Calculated properties

HSE run on maricite sodium iron phosphate finished: HSE06 band gap reduction on ferromagnetic spin alignment = 0.00 eV, FM-state bandgap (HSE06) = 3.99 eV
r2SCAN+U run on ZnCo3O4 in #6 finished: theoretical bandgap energy = 1.23 eV